First-principles data

[HSE06] NbNi8, (100) film, about 11 Å thick ({110} on the underlying cubic axes): DOS within ~0.2 eV of E_F = 0.237 states/eV per atom, spin polarization around the Fermi energy = 19.36 %, largest atomic spin magnetic moment = 0.939 Bohr magnetons
[HSEsol] Zr4AuGe (P4/mcc), (101) surface, 4.2 Å film: DOS within ~0.2 eV of E_F = 0.682 states/eV per atom
[HSE06] Fe3Pt4Ni2 (C2/m): DOS within ~0.2 eV of E_F = 0.290 states/eV per atom, spin polarization around the Fermi energy = -23.06 %, largest atomic spin magnetic moment = 3.660 Bohr magnetons
[LDA] SnTe2 (P-3m1): DOS within ~0.2 eV of E_F = 0.549 states/eV per atom, mean magnitude of the group velocity on the Fermi surface = 9.313 10⁵ m/s
[rVV10] NiTaTe2 (Pmna), sheet, 2 ML: DOS within ~0.2 eV of E_F = 0.507 states/eV per atom
[HSE06] Y2ZrSb3 (I4/mmm), (110) surface, 12.0 Å film: DOS within ~0.2 eV of E_F = 0.278 states/eV per atom
[r2SCAN+rVV10] Mn3CrTe8 (R-3m), sheet, 1-layer: DOS within ~0.2 eV of E_F = 0.280 states/eV per atom, spin polarization around the Fermi energy = 63.19 %, largest atomic spin magnetic moment = 3.513 Bohr magnetons
[PBEsol] Fe6SiGe2 (P-62m), (10-10) slab, 22.3 Å thick: DOS within ~0.2 eV of E_F = 0.714 states/eV per atom, spin polarization around the Fermi energy = -55.64 %, largest atomic spin magnetic moment = 2.500 Bohr magnetons
[r2SCAN+D3(BJ)] MgBa5 (P4/mmm): DOS within ~0.2 eV of E_F = 1.593 states/eV per atom
[PBEsol] Cu2AgMg3 (P4/mmm), (110) slab, 6.6 Å thick (remark: doubtful): DOS within ~0.2 eV of E_F = 0.479 states/eV per atom
[HLE17] MoWNb (C2/m), (110) slab, 7.8 Å thick: DOS within ~0.2 eV of E_F = 0.942 states/eV per atom
[r2SCAN] LaBa3S4 (P2/c), (110) slab, 11.1 Å thick: DOS within ~0.2 eV of E_F = 0.313 states/eV per atom
[PBEsol] Cu3NiCo, (11-20) film, ~7 Å thick, outermost Co replaced by Pt: DOS within ~0.2 eV of E_F = 0.792 states/eV per atom, spin polarization around the Fermi energy = -48.11 %, largest atomic spin magnetic moment = 1.655 Bohr magnetons
[HSE03] In3Se4 (C2/m), (110) slab, 7.6 Å thick: DOS within ~0.2 eV of E_F = 0.282 states/eV per atom
[PBEsol] LiO2 (Pa-3), (001) surface, 9.6 Å film: DOS within ~0.2 eV of E_F = 0.809 states/eV per atom
[TM] Al4Mo (I4/m), (100) slab, 6.5 Å thick: DOS within ~0.2 eV of E_F = 0.575 states/eV per atom